According to GGA-PBEsol, PdNiB<sub>2</sub> (space group Pmn2<sub>1</sub>, no. 31) has a DOS within ~0.2 eV of E<sub>F</sub> of 0.380 states/eV per atom.

According to r²SCAN, Zr<sub>2</sub>Rh<sub>4</sub>AlSb (space group R-3m, no. 166) ((0001) biaxial strain, ε<sub>∥</sub> = +2%, ε<sub>⊥</sub> = 0) has a DOS within ~0.2 eV of E<sub>F</sub> of 0.423 states/eV per atom, a strain energy of 16.35 meV atom⁻¹ and a direction-averaged in-plane stress σ<sub>ip</sub> (positive for tension) of 7.491 GPa.

At the rSCAN level, ordered InAs<sub>0.25</sub>Sb<sub>0.75</sub> (space group P3m1, no. 156) (remark: doubtful) shows a DOS within ~0.2 eV of E<sub>F</sub> of 0.029 states/eV per atom.

According to GGA-PBE, Fe<sub>2</sub>CoPd (space group R3m, no. 160) has a magnetic moment of 1.88 μB per atom.

At the AM05 level, Ag shows a DOS within ~0.2 eV of E<sub>F</sub> of 0.263 states/eV per atom, a mean carrier speed at the Fermi energy of 14.19 10⁵ m/s, a Voigt–Reuss–Hill shear modulus of 35.10 GPa, a VRH Young's modulus of 95.54 GPa, a stiffness matrix element C11 of 139.0 GPa and a stiffness matrix element C12 of 102.1 GPa. Experiment gives Ag (Fm-3m) a shear modulus of 30.3 GPa (293 K, isotropic aggregate), a Young's modulus of 81 GPa (fcc, 293 K), a C11 of 122 GPa (cubic, single crystal, 298 K, adiabatic) and a C12 of 97.3 GPa.

According to r²SCAN, Sr<sub>2</sub>TiFeO<sub>6</sub> (space group Fm-3m, no. 225) (remark: doubtful: the run may have ended in a false, metastable or unconverged electronic or spin state) has a DOS within ~0.2 eV of E<sub>F</sub> of 0.403 states/eV per atom, a spin polarization P close to the Fermi level of -44.41 % and a maximum local spin moment of 2.209 Bohr magnetons.

At the r²SCAN level, Ba<sub>2</sub>SbVO<sub>6</sub> (space group Pm, no. 6) (remark: doubtful: it includes the strain energy of another functional's geometry) shows a formation energy of -2.45 eV/atom.

At the GGA-PBEsol level, InGaAlSb<sub>3</sub> (space group Imm2, no. 44) shows a ρ of 5.189 g/cc, a ⟨d<sub>NN</sub>⟩ of 2.692 Å, a lattice constant a of 4.430 Å, a b lattice parameter of 4.437 Å, a length of lattice vector c of 18.78 Å and a minimum distance from Ga to any other atom of 2.666 Å.

At the GGA-PBEsol level, CdPbSe<sub>2</sub> (space group P3m1, no. 156) shows a frequency of the lowest Γ-point optical mode (negative values denote imaginary frequencies) of 14.12 cm-1.

According to HSE, Ba<sub>2</sub>TiSnO<sub>6</sub> (space group Amm2, no. 38) has a theoretical band gap of 3.82 eV.

According to r²SCAN, CoPtGeSi (space group Pm, no. 6) has a mean atomic volume of 14.0 Å^3/atom.

According to MACE-MPA-0+D3(BJ) (machine-learned potential), ordered Ba<sub>0.5</sub>Sr<sub>0.5</sub>ZrO<sub>3</sub> (space group P4/mmm, no. 123) ((110) biaxial strain, ε<sub>∥</sub> = -2.4%, ε<sub>⊥</sub> = 0) has a strain energy of 21.22 meV atom⁻¹ and a direction-averaged in-plane stress σ<sub>ip</sub> (positive for tension) of -10.09 GPa.

According to PET-OMat-S (machine-learned potential), VNiGeSi (space group Pmn2<sub>1</sub>, no. 31) (remark: without LO-TO splitting) has a highest phonon wavenumber at q = 0 (without LO–TO splitting) of 335 cm-1.

At the r²SCAN level, ordered PbS<sub>0.75</sub>Se<sub>0.25</sub> (space group Pmmm, no. 47) shows a longest center-to-vertex distance in the S coordination polyhedron of 3.022 Å.

According to GGA-PBEsol, Ta3Ge2Si4 (space group Fmm2) has a formation energy of -0.41 eV/atom.

At the PBE+U level, Tl<sub>2</sub>Fe<sub>2</sub>Ge<sub>2</sub>O<sub>7</sub> (space group Ama2, no. 40) shows a mean atomic volume of 16.3 Å^3/atom.